Computed values

(110) face of bare tungsten, ordered monolayer of the carboxylic acid C3H6O2 (R-COOH → RCOO* + ½ H2, R = ethyl), 4.04 molecules per nm², 2 per cell | BEEF-vdW on rev-vdW-DF2 geometries (remark: this kind of calculation missed its lab check; such changes were mostly too negative) | ΔWF upon coating -1.81 eV
surface reaction Ir(CH2CHCH2)(CO)2_ads → Ir(CO)2_ads + CH2CHCH2_ads over Ir(211) | harmonic transition-state theory on RPBE//rev-vdW-DF2 | log10 of the forward rate constant in s⁻¹ at 200 °C 9.6 | log10 of the forward rate constant in s⁻¹ at 300 °C 10.3 | log10 of the forward rate constant in s⁻¹ at 400 °C 10.7 | log10(k_rev/s⁻¹) at 300 °C, per site at unit coverages 1.9
Co(iPr-dad) adsorbed on Co/Si-terminated CoSi2(110), iPr-dad: 1,4-diisopropyl-1,4-diazabutadiene | rev-vdW-DF2 | max. C-N bond length (adsorbate) 1.50 Å
diamond cubic silicon, Ga-vacancy complex, charge 0, spin 1/2, about Cs symmetry, nucleus: Si with 4 Si at 2.36 Å, 3.83 Å from the atom with the most spin | DD-PBE0 on HSE06 geometries (remark: the isotropic part lacks core polarization) | isotropic hyperfine constant a(²⁹Si) -23.2 MHz | axial component b of the ²⁹Si hyperfine tensor (A∥ = a + 2b) -4.17 MHz
initially bare Mo(100), after adsorbing 7.6 N per nm², 0.79 nm² cell | rev-vdW-DF2//r2SCAN+rVV10 (remark: r2SCAN+rVV10 missed its lab check on level shifts; r2SCAN+rVV10's magnetism here may be an artefact) | work function (WF) 3.93 eV | modification-induced work function change, ΔΦ -0.43 eV
the aqueous cleavage of the Ti-N bond of Ti(OH)3-NH2 (a cluster model of the oxidised surface of a nitride of Ti) by F⁻, 3 further explicit waters, etchant at 1 mol/L, a path on which the metal first binds the new group | ωB97M-V/SMD//B3LYP-D4 (remark: this method missed its lab check; includes the metal's uptake of water; the metal may hold too few waters) | electronic energy of the reactant complex relative to the isolated reactants -68.5 kJ mol⁻¹ | ΔE‡_el (separated reactants → TS1, Ti-F bond formation) -62.2 kJ mol⁻¹ | electronic energy change from separated reactants to the intermediate in which the metal has gained a ligand other than water and the bond is still intact -102.0 kJ mol⁻¹ | electronic energy of TS2 (Ti-N bond cleavage) relative to the separated reactants -70.3 kJ mol⁻¹ | electronic energy change from the isolated reactants to the product complex -76.5 kJ mol⁻¹
clean NiO(100), reaction Ni* + WCl6(g) → [1 W in Ni's place, with 4 Cl adsorbed]* + NiCl2(g) at a top Ni atom (originally bonded to 5 O), 1.38 nm² cell | RPBE//r2SCAN+rVV10 (remark: not checked against measurements; another spin state is close in energy) | conversion energy ΔE_conv -1.98 eV
bare TiN(100), reaction PhSH → SH* + C6H5* (PhSH = benzenethiol), 1.16 nm² cell, gas at 10 Pa | transition-state theory on optB88-vdW//r2SCAN+rVV10 (remark: r2SCAN+rVV10 missed its lab check on sticking probabilities; with estimated vibrations) | log10(k/s⁻¹) from the adsorbed state at 250 °C 5.5
Zr3Te (space group I-4), r2SCAN structure | r2SCAN + spin-orbit coupling + Boltzmann transport with a constant mean free path (remark: not checked against measurements) | transverse orbital magnetoresistance Δρ/ρ at Bλ = 100 T nm (averaged over three axes) 3.2 % | transverse orbital magnetoresistance Δρ/ρ at Bλ = 1000 T nm (averaged over three axes) 86 % | longitudinal orbital magnetoresistance Δρ/ρ at Bℓ = 100 T nm, averaged over three axes 1.4 % | longitudinal orbital magnetoresistance Δρ/ρ at Bℓ = 1000 T nm, averaged over three axes 22 %
InSb (indium antimonide) (space group F-43m), in tension along [100], other stresses relaxed | r²SCAN | d(In–Sb) of the most stretched bond at tensile strain ε = 12.5% 2.899 Å | d(In–Sb) of the most stretched bond at tensile strain ε = 15% 2.916 Å | d(In–Sb) of the most stretched bond at tensile strain ε = 17.5% 2.934 Å | d(In–Sb) of the most stretched bond at tensile strain ε = 20% 2.952 Å | d(In–Sb) of the most stretched bond at tensile strain ε = 22.5% 2.972 Å | d(In–Sb) of the most stretched bond at tensile strain ε = 25% 2.989 Å
removal of CO from gaseous Mo(CO)(NO) to leave Mo(NO) | PBE0-D3(BJ)//ωB97X-D3(BJ) (remark: not checked against measurements; a ground state's spin is unsure) | bond strength (BDE, 0 K) 1.26 eV
a-InGaZnO (In:Ga:Zn = 1:3:2), O atom (bonded to 1 In, 1 Ga and 1 Zn; 2.54 Å from the defect) at an O vacancy holding two H (charge +2; as one H on metal and a hydroxyl; the missing O was bonded to 2 In, 1 Ga and 1 Zn; nearest metals Ga at 1.7 Å, In at 2.2 Å, Zn at 2.6 Å, In at 2.7 Å and Ga at 3.7 Å) | LAK on r2SCAN geometries (remark: such values missed their lab check; a learned potential made the glass) | electric quadrupole coupling constant C_Q of the O-17 nucleus 4.69 MHz